Relaxed structures from a DFT study of Al at the coherent interface of Ir(111) with Ru(0001)

They can include metastable forms and reference structures, such as a clean host or a free molecule. Learned potentials proposed many of the starting structures, and made any amorphous part.

A periodic cell (AlIr71Ru48), relaxed in r2SCAN with the first 24 atoms held:
120
Lattice="8.1561 4.7089 0 -8.1561 4.7089 0 0 0 21.8295" pbc="T T T"
Ru -1.365 2.355 18.34
Ru 1.353 2.355 18.34
Ru 4.072 2.355 18.34
Ru -5.443 4.709 18.34
Ru -2.725 4.709 18.34
Ru -0.006 4.709 18.34
Ru 2.713 4.709 18.34
Ru 5.431 4.709 18.34
Ru 8.15 4.709 18.34
Ru -1.365 7.064 18.34
Ru 1.353 7.064 18.34
Ru 4.072 7.064 18.34
Ir -0.006 1.57 20.512
Ir 2.712 1.57 20.512
Ir -4.084 3.924 20.512
Ir -1.365 3.924 20.512
Ir 1.353 3.924 20.512
Ir 4.072 3.924 20.512
Ir 6.791 3.924 20.512
Ir -2.725 6.279 20.512
Ir -0.006 6.279 20.512
Ir 2.713 6.279 20.512
Ir 5.431 6.279 20.512
Ir 1.353 8.633 20.512
Ir 1.356 0.783 0.939
Ir -2.725 3.139 0.937
Ir -0.006 3.139 0.929
Ir 2.714 3.14 0.931
Ir 5.431 3.143 0.939
Ir -4.083 5.495 0.929
Ir -1.366 5.494 0.929
Ir 1.351 5.492 0.94
Ir 4.072 5.495 0.929
Ir 6.792 5.495 0.929
Ir -0.006 7.849 0.931
Ir 2.713 7.848 0.929
Ir 4.071 2.35 3.149
Ir -4.082 2.356 3.148
Ir -1.366 2.356 3.148
Ir 1.351 2.359 3.149
Ir -5.448 4.713 3.137
Ir -2.723 4.708 3.148
Ir -0.001 4.712 3.137
Ir 2.719 4.711 3.15
Ir 5.432 4.703 3.137
Ir 8.145 4.711 3.149
Ir -1.362 7.059 3.149
Ir 1.358 7.068 3.15
Ir -2.725 1.575 5.367
Ir -0.012 1.572 5.371
Ir 2.71 1.567 5.367
Ir -6.803 3.927 5.367
Ir -4.08 3.921 5.367
Ir -1.371 3.921 5.367
Ir 1.351 3.927 5.367
Ir 4.075 3.923 5.367
Ir 6.787 3.923 5.367
Ir -2.726 6.272 5.371
Ir -0.004 6.276 5.367
Ir 2.717 6.281 5.371
Ir -1.373 0.799 7.577
Ir 1.353 0.785 7.578
Ir -5.429 3.139 7.576
Al -2.725 3.139 7.589
Ir -0.021 3.137 7.577
Ir 2.712 3.139 7.58
Ir 5.431 3.139 7.578
Ir -4.076 5.48 7.576
Ir -1.375 5.482 7.577
Ir 1.353 5.494 7.578
Ir 4.079 5.507 7.576
Ir -0.007 7.848 7.58
Ir -0.002 0.002 9.825
Ir -1.362 2.353 9.828
Ir 1.354 2.351 9.824
Ir 4.076 2.357 9.825
Ir -5.438 4.707 9.821
Ir -2.724 4.712 9.828
Ir -0.01 4.707 9.821
Ir 2.71 4.711 9.824
Ir 5.432 4.715 9.821
Ir -1.368 7.066 9.824
Ir 1.354 7.06 9.824
Ir 4.069 7.062 9.829
Ru -0.013 1.57 12.002
Ru 2.712 1.567 11.996
Ru -4.089 3.923 12.003
Ru -1.366 3.924 12.004
Ru 1.348 3.92 11.997
Ru 4.069 3.926 11.997
Ru 6.788 3.925 11.996
Ru -2.728 6.273 12.002
Ru -0.012 6.276 11.997
Ru 2.713 6.279 12.002
Ru 5.428 6.275 12.003
Ru 1.353 8.63 11.997
Ru -1.368 2.354 14.111
Ru 1.352 2.352 14.105
Ru 4.071 2.355 14.105
Ru -5.444 4.708 14.108
Ru -2.727 4.707 14.111
Ru -0.008 4.708 14.107
Ru 2.709 4.707 14.105
Ru 5.43 4.709 14.108
Ru 8.15 4.708 14.105
Ru -1.368 7.064 14.105
Ru 1.35 7.061 14.105
Ru 4.071 7.063 14.111
Ru -0.007 1.569 16.23
Ru 2.71 1.57 16.229
Ru -4.086 3.923 16.23
Ru -1.366 3.924 16.229
Ru 1.352 3.923 16.228
Ru 4.07 3.923 16.227
Ru 6.789 3.922 16.229
Ru -2.726 6.278 16.23
Ru -0.007 6.279 16.228
Ru 2.711 6.278 16.23
Ru 5.429 6.278 16.23
Ru 1.351 8.632 16.227

A periodic cell (AlIr71Ru48), relaxed in r2SCAN with the first 24 atoms held:
120
Lattice="8.1561 4.7089 0 -8.1561 4.7089 0 0 0 21.8295" pbc="T T T"
Ru -1.365 2.355 18.34
Ru 1.353 2.355 18.34
Ru 4.072 2.355 18.34
Ru -5.443 4.709 18.34
Ru -2.725 4.709 18.34
Ru -0.006 4.709 18.34
Ru 2.713 4.709 18.34
Ru 5.431 4.709 18.34
Ru 8.15 4.709 18.34
Ru -1.365 7.064 18.34
Ru 1.353 7.064 18.34
Ru 4.072 7.064 18.34
Ir -0.006 1.57 20.512
Ir 2.712 1.57 20.512
Ir -4.084 3.924 20.512
Ir -1.365 3.924 20.512
Ir 1.353 3.924 20.512
Ir 4.072 3.924 20.512
Ir 6.791 3.924 20.512
Ir -2.725 6.279 20.512
Ir -0.006 6.279 20.512
Ir 2.713 6.279 20.512
Ir 5.431 6.279 20.512
Ir 1.353 8.633 20.512
Ir 1.356 0.785 0.934
Ir -2.723 3.14 0.932
Ir -0.005 3.14 0.933
Ir 2.715 3.141 0.932
Ir 5.433 3.139 0.932
Ir -4.084 5.495 0.932
Ir -1.364 5.496 0.934
Ir 1.355 5.495 0.932
Ir 4.072 5.494 0.935
Ir 6.792 5.495 0.932
Ir -0.005 7.848 0.932
Ir 2.713 7.85 0.932
Ir -0.004 0.002 3.145
Ir -1.364 2.356 3.15
Ir 1.355 2.355 3.145
Ir 4.074 2.356 3.146
Ir -2.722 4.71 3.145
Ir -0.005 4.71 3.145
Ir 5.433 4.711 3.145
Ir 1.355 7.065 3.146
Ir 4.075 7.064 3.145
Ir -5.439 4.708 3.153
Ir 2.712 4.709 3.153
Ir -1.364 7.068 3.153
Ir -2.722 1.571 5.366
Ir -0.007 1.572 5.365
Ir 2.71 1.574 5.367
Ir -4.089 3.927 5.355
Ir -1.364 3.922 5.365
Ir 1.358 3.927 5.354
Ir 4.077 3.926 5.367
Ir -2.726 6.274 5.367
Ir -0.004 6.275 5.367
Ir 2.717 6.283 5.367
Ir -1.365 8.628 5.355
Ir 1.349 8.634 5.367
Ir -1.364 0.787 7.586
Ir 1.35 0.788 7.585
Ir -5.442 3.143 7.581
Ir -2.722 3.139 7.586
Ir -0.007 3.139 7.584
Ir 2.713 3.143 7.581
Ir 5.436 3.139 7.581
Ir -4.086 5.492 7.581
Ir -1.365 5.49 7.585
Ir 1.357 5.492 7.581
Ir 4.077 5.497 7.584
Ir -0.009 7.848 7.581
Ir -0.005 0.004 9.827
Al -1.364 2.355 9.773
Ir 1.348 2.353 9.827
Ir 4.073 2.354 9.829
Ir -5.442 4.71 9.834
Ir -2.721 4.707 9.827
Ir -0.01 4.705 9.827
Ir 2.713 4.709 9.832
Ir 5.433 4.717 9.827
Ir -1.364 7.064 9.834
Ir 1.353 7.064 9.829
Ir 4.08 7.061 9.827
Ru -2.719 1.573 12.01
Ru -0.017 1.572 12.01
Ru 2.709 1.569 12
Ru -4.076 3.917 11.992
Ru -1.369 3.914 12.01
Ru 1.341 3.917 11.991
Ru 4.07 3.924 11.999
Ru 6.788 3.935 11.992
Ru -2.727 6.276 12
Ru -0.008 6.276 12
Ru 2.711 6.277 11.999
Ru 1.35 8.633 12
Ru -1.367 2.354 14.095
Ru 1.354 2.357 14.111
Ru 4.071 2.353 14.109
Ru -5.442 4.707 14.107
Ru -2.729 4.709 14.111
Ru -0.004 4.708 14.111
Ru 2.708 4.706 14.105
Ru 5.431 4.706 14.111
Ru 8.148 4.705 14.111
Ru -1.367 7.066 14.107
Ru 1.352 7.063 14.109
Ru 4.069 7.064 14.111
Ru -0.009 1.57 16.23
Ru 2.713 1.568 16.231
Ru -4.085 3.923 16.224
Ru -1.366 3.921 16.23
Ru 1.352 3.923 16.223
Ru 4.068 3.923 16.232
Ru 6.789 3.924 16.224
Ru -2.726 6.28 16.231
Ru -0.007 6.28 16.231
Ru 2.71 6.276 16.232
Ru 5.432 6.279 16.231
Ru 1.354 8.631 16.231

A slab (AlIr71Ru48), relaxed in r2SCAN with the first 24 atoms held:
120
Lattice="8.1561 4.7089 0 -8.1561 4.7089 0 0 0 32.53" pbc="T T F"
Ru -1.365 2.354 12.793
Ru 1.354 2.354 12.793
Ru 4.073 2.354 12.793
Ru -5.443 4.709 12.793
Ru -2.724 4.709 12.793
Ru -0.005 4.709 12.793
Ru 2.713 4.709 12.793
Ru 5.432 4.709 12.793
Ru 8.151 4.709 12.793
Ru -1.365 7.063 12.793
Ru 1.354 7.063 12.793
Ru 4.073 7.063 12.793
Ir -0.005 1.57 14.965
Ir 2.713 1.569 14.965
Ir -4.083 3.924 14.965
Ir -1.365 3.924 14.965
Ir 1.354 3.924 14.965
Ir 4.073 3.924 14.965
Ir 6.791 3.924 14.965
Ir -2.724 6.278 14.965
Ir -0.005 6.278 14.965
Ir 2.713 6.278 14.965
Ir 5.432 6.278 14.965
Ir 1.354 8.633 14.965
Ru -0.006 1.569 6.505
Ru 2.713 1.569 6.504
Ru -4.084 3.924 6.504
Ru -1.366 3.923 6.505
Ru 1.353 3.923 6.504
Ru 4.072 3.923 6.504
Ru 6.791 3.923 6.504
Ru -2.725 6.278 6.505
Ru -0.006 6.278 6.504
Ru 2.712 6.278 6.505
Ru 5.431 6.278 6.504
Ru 1.353 8.632 6.505
Ru -1.365 2.354 8.545
Ru 1.354 2.354 8.545
Ru 4.072 2.354 8.545
Ru -5.443 4.708 8.546
Ru -2.724 4.708 8.545
Ru -0.006 4.708 8.545
Ru 2.713 4.708 8.545
Ru 5.432 4.709 8.545
Ru 8.15 4.709 8.545
Ru -1.365 7.063 8.545
Ru 1.353 7.063 8.545
Ru 4.072 7.063 8.545
Ru -0.007 1.568 10.676
Ru 2.711 1.568 10.676
Ru -4.086 3.922 10.676
Ru -1.367 3.923 10.677
Ru 1.351 3.922 10.676
Ru 4.071 3.923 10.676
Ru 6.789 3.923 10.676
Ru -2.726 6.277 10.676
Ru -0.008 6.277 10.676
Ru 2.711 6.277 10.676
Ru 5.429 6.277 10.676
Ru 1.352 8.632 10.676
Ir -1.363 0.788 17.213
Ir 1.357 0.785 17.216
Ir -5.441 3.141 17.212
Ir -2.721 3.14 17.213
Ir -0.005 3.14 17.213
Ir 2.715 3.141 17.213
Ir 5.434 3.14 17.212
Ir -4.082 5.495 17.213
Ir -1.363 5.497 17.216
Ir 1.356 5.495 17.213
Ir 4.073 5.494 17.216
Ir -0.004 7.849 17.213
Ir -0.002 0.004 19.429
Ir -4.08 2.355 19.429
Ir -1.362 2.357 19.437
Ir 1.356 2.356 19.428
Ir 4.075 2.356 19.426
Ir -5.437 4.709 19.438
Ir -2.72 4.711 19.429
Ir -0.004 4.711 19.428
Ir 2.713 4.709 19.438
Ir 5.434 4.712 19.429
Ir -1.363 7.07 19.438
Ir 1.356 7.066 19.426
Ir -4.089 3.932 21.642
Ir 1.364 3.931 21.641
Ir -1.362 8.626 21.642
Ir -2.722 1.572 21.66
Ir -0.003 1.573 21.661
Ir 2.713 1.579 21.659
Ir -1.362 3.927 21.661
Ir 4.083 3.926 21.66
Ir -2.726 6.275 21.659
Ir 0.002 6.276 21.659
Ir 2.719 6.289 21.66
Ir 1.349 8.635 21.659
Ir -1.362 0.803 23.872
Ir 1.351 0.791 23.875
Ir -2.708 3.134 23.872
Ir -0.015 3.135 23.871
Ir 2.713 3.15 23.859
Ir -5.438 3.151 23.86
Ir -4.087 5.49 23.859
Ir -1.363 5.49 23.875
Ir 1.361 5.49 23.859
Ir 4.08 5.5 23.875
Ir -2.713 7.849 23.86
Ir -0.011 7.849 23.859
Ir 1.363 2.348 26.034
Ir 4.077 2.359 26.04
Ir -8.146 4.712 26.034
Ir -5.432 4.708 26.038
Ir -2.715 4.723 26.034
Ir -0.008 4.722 26.034
Ir 2.708 4.707 26.037
Ir 5.424 4.712 26.034
Ir -1.362 7.076 26.038
Ir 1.358 7.067 26.04
Ir 4.07 7.057 26.034
Al -1.36 2.359 26.139

A slab (AlIr71Ru48), relaxed in r2SCAN with the first 24 atoms held:
120
Lattice="8.1561 4.7089 0 -8.1561 4.7089 0 0 0 32.53" pbc="T T F"
Ru -1.365 2.354 12.793
Ru 1.354 2.354 12.793
Ru 4.073 2.354 12.793
Ru -5.443 4.709 12.793
Ru -2.724 4.709 12.793
Ru -0.005 4.709 12.793
Ru 2.713 4.709 12.793
Ru 5.432 4.709 12.793
Ru 8.151 4.709 12.793
Ru -1.365 7.063 12.793
Ru 1.354 7.063 12.793
Ru 4.073 7.063 12.793
Ir -0.005 1.57 14.965
Ir 2.713 1.569 14.965
Ir -4.083 3.924 14.965
Ir -1.365 3.924 14.965
Ir 1.354 3.924 14.965
Ir 4.073 3.924 14.965
Ir 6.791 3.924 14.965
Ir -2.724 6.278 14.965
Ir -0.005 6.278 14.965
Ir 2.713 6.278 14.965
Ir 5.432 6.278 14.965
Ir 1.354 8.633 14.965
Ru -0.007 1.569 6.504
Ru 2.712 1.569 6.504
Ru -4.084 3.923 6.504
Ru -1.366 3.923 6.504
Ru 1.353 3.924 6.504
Ru 4.072 3.923 6.504
Ru 6.79 3.923 6.504
Ru -2.725 6.278 6.504
Ru -0.006 6.278 6.504
Ru 2.712 6.278 6.504
Ru 5.431 6.278 6.504
Ru 1.353 8.633 6.504
Ru -1.365 2.354 8.545
Ru 1.353 2.354 8.545
Ru 4.072 2.354 8.545
Ru -5.443 4.709 8.546
Ru -2.725 4.709 8.545
Ru -0.006 4.709 8.546
Ru 2.713 4.709 8.545
Ru 5.431 4.708 8.546
Ru 8.15 4.709 8.545
Ru -1.365 7.063 8.545
Ru 1.353 7.063 8.545
Ru 4.072 7.063 8.545
Ru -0.008 1.568 10.676
Ru 2.71 1.568 10.675
Ru -4.086 3.922 10.676
Ru -1.368 3.922 10.676
Ru 1.352 3.923 10.675
Ru 4.07 3.922 10.675
Ru 6.789 3.922 10.675
Ru -2.726 6.277 10.676
Ru -0.008 6.277 10.675
Ru 2.711 6.277 10.676
Ru 5.429 6.277 10.676
Ru 1.351 8.632 10.675
Ir -1.361 0.785 17.209
Ir -2.722 3.139 17.218
Ir -0.003 3.138 17.209
Ir 2.716 3.139 17.213
Ir 5.434 3.144 17.222
Ir -6.796 5.492 17.222
Ir -4.08 5.494 17.209
Ir -1.363 5.495 17.209
Ir 1.353 5.492 17.221
Ir 4.074 5.494 17.209
Ir -0.003 7.848 17.213
Ir 2.715 7.847 17.209
Ir -4.077 2.356 19.432
Ir -1.363 2.356 19.431
Ir 1.355 2.357 19.432
Ir -5.443 4.711 19.423
Ir -2.72 4.707 19.431
Ir 0.001 4.711 19.423
Ir 2.72 4.71 19.432
Ir 5.435 4.705 19.423
Ir 8.151 4.71 19.431
Ir -4.08 7.06 19.431
Ir -1.36 7.061 19.432
Ir 1.36 7.066 19.432
Ir -2.719 1.573 21.658
Ir -0.01 1.574 21.661
Ir 2.716 1.57 21.66
Ir -4.076 3.923 21.658
Ir -1.365 3.921 21.658
Ir 1.359 3.924 21.66
Ir 4.077 3.922 21.66
Ir 6.795 3.923 21.66
Ir -2.72 6.268 21.661
Ir 0 6.279 21.66
Ir 2.726 6.283 21.661
Ir 1.357 8.633 21.66
Ir -1.372 0.803 23.866
Ir 1.356 0.786 23.858
Ir -5.415 3.14 23.865
Al -2.72 3.138 23.895
Ir -0.024 3.139 23.865
Ir 2.718 3.138 23.858
Ir -4.068 5.473 23.866
Ir -1.371 5.473 23.865
Ir 1.361 5.494 23.86
Ir 4.09 5.513 23.865
Ir -2.719 7.845 23.858
Ir -0.002 7.848 23.858
Ir -4.059 2.365 26.025
Ir -1.38 2.366 26.024
Ir 1.363 2.358 26.022
Ir 4.074 2.358 26.022
Ir -5.43 4.703 26.024
Ir -2.719 4.685 26.024
Ir -0.009 4.704 26.026
Ir 2.719 4.704 26.021
Ir 5.436 4.718 26.024
Ir -1.355 7.065 26.022
Ir 1.355 7.066 26.021
Ir 0.001 9.412 26.022

A slab (AlIr72Ru48), relaxed in r2SCAN with the first 24 atoms held:
121
Lattice="8.1561 4.7089 0 -8.1561 4.7089 0 0 0 32.53" pbc="T T F"
Ru -1.365 2.354 12.793
Ru 1.354 2.354 12.793
Ru 4.073 2.354 12.793
Ru -5.443 4.709 12.793
Ru -2.724 4.709 12.793
Ru -0.005 4.709 12.793
Ru 2.713 4.709 12.793
Ru 5.432 4.709 12.793
Ru 8.151 4.709 12.793
Ru -1.365 7.063 12.793
Ru 1.354 7.063 12.793
Ru 4.073 7.063 12.793
Ir -0.005 1.57 14.965
Ir 2.713 1.569 14.965
Ir -4.083 3.924 14.965
Ir -1.365 3.924 14.965
Ir 1.354 3.924 14.965
Ir 4.073 3.924 14.965
Ir 6.791 3.924 14.965
Ir -2.724 6.278 14.965
Ir -0.005 6.278 14.965
Ir 2.713 6.278 14.965
Ir 5.432 6.278 14.965
Ir 1.354 8.633 14.965
Al 8.15 4.708 4.656
Ru 2.721 1.574 6.505
Ru -0.007 1.663 6.475
Ru -4.093 3.914 6.501
Ru -1.355 3.92 6.501
Ru 1.34 3.92 6.501
Ru 4.079 3.913 6.501
Ru 6.708 3.876 6.476
Ru -2.731 6.289 6.501
Ru -0.007 6.267 6.504
Ru 2.716 6.289 6.501
Ru 5.421 6.282 6.504
Ru 1.434 8.584 6.475
Ru 4.073 2.354 8.54
Ru -2.725 4.708 8.544
Ru -0.007 4.707 8.54
Ru 2.712 4.708 8.544
Ru 8.15 4.708 8.528
Ru 4.071 7.063 8.54
Ru -1.372 2.357 8.551
Ru 1.359 2.357 8.551
Ru -5.438 4.712 8.552
Ru 5.424 4.712 8.551
Ru -1.366 7.054 8.551
Ru 1.353 7.055 8.551
Ru -0.008 1.562 10.668
Ru 2.709 1.567 10.679
Ru -4.085 3.922 10.678
Ru -1.367 3.924 10.678
Ru 1.352 3.924 10.678
Ru 4.069 3.922 10.678
Ru 6.793 3.925 10.668
Ru -2.728 6.276 10.678
Ru -0.008 6.279 10.679
Ru 2.712 6.276 10.678
Ru 5.431 6.276 10.679
Ru 1.346 8.634 10.668
Ir 1.356 0.785 17.215
Ir -2.722 3.139 17.215
Ir -0.003 3.141 17.215
Ir 2.715 3.14 17.215
Ir 5.433 3.139 17.215
Ir -4.082 5.494 17.215
Ir -1.363 5.495 17.215
Ir 1.356 5.495 17.215
Ir 4.075 5.494 17.215
Ir 6.793 5.494 17.215
Ir -0.004 7.848 17.215
Ir 2.716 7.848 17.215
Ir -0.002 0.001 19.431
Ir -4.08 2.355 19.431
Ir -1.362 2.355 19.431
Ir 1.357 2.355 19.431
Ir 4.076 2.355 19.431
Ir -5.439 4.71 19.431
Ir -2.721 4.71 19.431
Ir -0.002 4.709 19.431
Ir 2.717 4.71 19.431
Ir 5.435 4.71 19.431
Ir -1.361 7.064 19.431
Ir 1.357 7.064 19.431
Ir -0.002 1.57 21.658
Ir 2.716 1.57 21.658
Ir -4.08 3.924 21.658
Ir -1.362 3.924 21.658
Ir 1.357 3.924 21.658
Ir 4.076 3.924 21.658
Ir 6.794 3.924 21.658
Ir -2.721 6.279 21.658
Ir -0.002 6.279 21.658
Ir 2.716 6.279 21.658
Ir 5.435 6.279 21.658
Ir 1.357 8.633 21.658
Ir 1.358 0.785 23.866
Ir -2.721 3.139 23.865
Ir -0.002 3.139 23.866
Ir 2.717 3.139 23.865
Ir 5.436 3.139 23.866
Ir -4.08 5.494 23.865
Ir -1.361 5.494 23.865
Ir 1.357 5.494 23.865
Ir 4.076 5.494 23.865
Ir 6.795 5.494 23.866
Ir -0.002 7.848 23.866
Ir 2.717 7.848 23.866
Ir -1.361 2.354 26.036
Ir 1.358 2.354 26.036
Ir 4.076 2.354 26.036
Ir -5.439 4.709 26.036
Ir -2.72 4.709 26.036
Ir -0.002 4.709 26.037
Ir 2.717 4.709 26.036
Ir 5.436 4.709 26.036
Ir 8.155 4.709 26.036
Ir -1.361 7.063 26.036
Ir 1.358 7.063 26.036
Ir 4.077 7.063 26.037

A slab (AlIr72Ru48), relaxed in r2SCAN with the first 24 atoms held:
121
Lattice="8.1561 4.7089 0 -8.1561 4.7089 0 0 0 32.53" pbc="T T F"
Ru -1.365 2.354 12.793
Ru 1.354 2.354 12.793
Ru 4.073 2.354 12.793
Ru -5.443 4.709 12.793
Ru -2.724 4.709 12.793
Ru -0.005 4.709 12.793
Ru 2.713 4.709 12.793
Ru 5.432 4.709 12.793
Ru 8.151 4.709 12.793
Ru -1.365 7.063 12.793
Ru 1.354 7.063 12.793
Ru 4.073 7.063 12.793
Ir -0.005 1.57 14.965
Ir 2.713 1.569 14.965
Ir -4.083 3.924 14.965
Ir -1.365 3.924 14.965
Ir 1.354 3.924 14.965
Ir 4.073 3.924 14.965
Ir 6.791 3.924 14.965
Ir -2.724 6.278 14.965
Ir -0.005 6.278 14.965
Ir 2.713 6.278 14.965
Ir 5.432 6.278 14.965
Ir 1.354 8.633 14.965
Al 1.345 0.779 4.613
Ru -0.065 1.601 6.477
Ru 2.766 1.599 6.476
Ru -4.086 3.922 6.494
Ru -1.373 3.918 6.505
Ru 1.352 3.921 6.494
Ru 4.076 3.918 6.506
Ru 6.787 3.921 6.493
Ru -2.727 6.283 6.506
Ru -0.003 6.273 6.505
Ru 2.705 6.273 6.505
Ru 5.429 6.281 6.505
Ru 1.352 8.564 6.477
Ru 1.352 2.356 8.546
Ru -5.441 4.706 8.546
Ru -2.726 4.709 8.54
Ru -0.009 4.707 8.54
Ru 2.713 4.706 8.54
Ru 5.43 4.708 8.541
Ru 8.145 4.705 8.546
Ru -1.365 7.061 8.54
Ru 4.07 7.061 8.54
Ru -1.373 2.356 8.561
Ru 4.076 2.356 8.561
Ru 1.352 7.055 8.561
Ru -0.005 1.565 10.668
Ru 2.706 1.565 10.669
Ru -4.089 3.923 10.675
Ru -1.368 3.924 10.676
Ru 1.351 3.919 10.675
Ru 4.07 3.924 10.677
Ru 6.79 3.923 10.675
Ru -2.725 6.276 10.676
Ru -0.01 6.276 10.676
Ru 2.712 6.275 10.676
Ru 5.427 6.275 10.676
Ru 1.351 8.634 10.668
Ir 1.356 0.786 17.214
Ir -2.722 3.14 17.215
Ir -0.004 3.14 17.214
Ir 2.715 3.14 17.214
Ir 5.433 3.14 17.215
Ir -4.082 5.494 17.215
Ir -1.363 5.495 17.215
Ir 1.356 5.495 17.215
Ir 4.074 5.495 17.215
Ir 6.793 5.494 17.214
Ir -0.004 7.849 17.214
Ir 2.715 7.849 17.214
Ir -0.002 0.002 19.431
Ir -4.081 2.356 19.431
Ir -1.362 2.356 19.431
Ir 1.357 2.356 19.431
Ir 4.076 2.356 19.431
Ir -5.44 4.71 19.431
Ir -2.721 4.711 19.431
Ir -0.002 4.71 19.431
Ir 2.716 4.71 19.431
Ir 5.435 4.711 19.431
Ir -1.362 7.065 19.431
Ir 1.357 7.065 19.431
Ir -2.721 1.571 21.658
Ir -0.003 1.571 21.657
Ir 2.716 1.571 21.658
Ir -6.8 3.926 21.657
Ir -4.081 3.925 21.658
Ir -1.362 3.925 21.658
Ir 1.357 3.926 21.658
Ir 4.075 3.925 21.658
Ir 6.794 3.925 21.658
Ir -2.722 6.28 21.658
Ir -0.003 6.28 21.658
Ir 2.716 6.28 21.658
Ir -1.362 0.787 23.866
Ir 1.357 0.786 23.866
Ir -5.44 3.141 23.866
Ir -2.721 3.141 23.865
Ir -0.003 3.141 23.866
Ir 2.716 3.141 23.866
Ir 5.435 3.141 23.865
Ir -4.08 5.495 23.866
Ir -1.362 5.495 23.865
Ir 1.357 5.495 23.865
Ir 4.076 5.495 23.865
Ir -0.002 7.85 23.866
Ir -0.002 0.002 26.036
Ir -4.08 2.356 26.036
Ir -1.362 2.356 26.036
Ir 1.357 2.356 26.036
Ir 4.076 2.356 26.036
Ir -5.439 4.711 26.036
Ir -2.721 4.711 26.036
Ir -0.002 4.711 26.036
Ir 2.716 4.711 26.036
Ir 5.435 4.711 26.036
Ir -1.362 7.065 26.036
Ir 1.357 7.065 26.036
